Calculated properties

[r2SCAN+rVV10] CF4 adsorbed on bare α-quartz SiO2(0001), closed by siloxane bridges, coverage 0.70 per nm², intact: surface distortion energy = 0.00 eV, molecular deformation energy on adsorption = 0.00 eV, interaction energy of adsorbate and substrate frozen in their adsorbed geometries = -0.21 eV, change in nonlocal dispersion energy on adsorption = -0.14 eV, adsorption ΔZPE = 0.01 eV, highest harmonic vibrational frequency of the adsorbate = 1236 cm⁻¹